Formula	Symmetry	Case	Theory	Remark	Result
low-density amorphous InGaZnO4 (5.53 g/cm³)	-	O atom (bonded to 1 In, 1 Ga and 1 Zn at 1.84 to 2.17 Å), defect-free, melt-quenched sample 2	r2SCAN meta-GGA	such values missed their lab check; a learned potential made the glass	¹⁷O quadrupole coupling constant (C_Q) 5.79 MHz; asymmetry parameter of the nuclear quadrupole interaction 0.34
the Σ67 (972)[-111] symmetric tilt grain boundary in fcc Rh	-	-	r2SCAN meta-GGA	this method missed its lab check	excess energy of the grain boundary per unit area 1.564 J/m2; V_exc/A 0.32 Å
gaseous IrH(PF3)2⁺	-	doublet, cation of: hydridobis(trifluorophosphine)iridium	ωB97X-D3(BJ)	-	Hirshfeld charge q(Ir) 0.27 e; Hirshfeld charge q(H) 0.04 e; Hirshfeld charge on each trifluorophosphine ligand 0.35 e; Hirshfeld spin population on the Ir atom 0.97; Hirshfeld spin population on the H atom 0.00; Hirshfeld spin population on each trifluorophosphine ligand 0.01
pair of neutral Mn and I atoms in vacuum	-	minimum-energy electronic state among those found	scalar-relativistic r²SCAN	-	energy of the next electron configuration found above the lowest at 1.2 Å separation 0.31 eV; energy of the next electron configuration found above the lowest at 1.3 Å separation 0.65 eV; energy of the next electron configuration found above the lowest at 1.4 Å separation 0.78 eV; energy of the next electron configuration found above the lowest at 1.8 Å separation 0.85 eV; energy of the next electron configuration found above the lowest at 2 Å separation 0.08 eV; energy of the next electron configuration found above the lowest at 2.2 Å separation 0.40 eV
a free-standing (101) film of 8 cation layers cut from polar orthorhombic (Pca21) HfO2	-	polar axis c, with 3 NH3 taken up on each face per 36 Å² cell	r²SCAN+rVV10	not checked against measurements; it may have no barrier to the lower form; some molecules are loosely bound and turn easily; sensitive to the arrangement of H; only metastable	vacuum level offset ΔE_vac (positive polar face minus negative polar face) -2.51 eV; change in ionization potential relative to the bare film (from the bulk VBM, averaged over both surfaces) -1.34 eV
α-cristobalite SiO2(101) surface with 4.9 single silanol groups per nm²	-	Cl atom (bonded to Mo; one of 4 alike) of intact adsorbed MoOCl4, areal coverage of 0.61 per square nanometer	HSE06 ΔSCF on r²SCAN+rVV10 geometries	its lab check passed, but had no case like this	Cl 2p3/2 core-electron binding energy (CEBE) from the adsorbate-free substrate's vacuum level on a scale anchored to one measured line 204.78 eV
1T-HfS2	P-3m1	Ta_Hf, dopant-favourable growth limit, (Δμ_Ta, Δμ_Hf) = (-2.12, -3.91) eV with respect to the elements	r²SCAN+rVV10 with HSE06 band edges	not checked against measurements	defect formation energy of the +1 charge state for E_F at the valence band edge -0.80 eV; defect formation energy of the -1 charge state for E_F at the valence band edge 2.32 eV; defect formation enthalpy with the Fermi energy at midgap 0.13 eV
dipolar dissociation (DD) channel e⁻ + InCl(OH) → Cl⁻ + [In(OH)]⁺ + e⁻ (gas phase)	-	-	B2GP-PLYP-D3(BJ)//ωB97X-D3(BJ)	not checked against measurements	thermochemical onset at 0 K 7.55 eV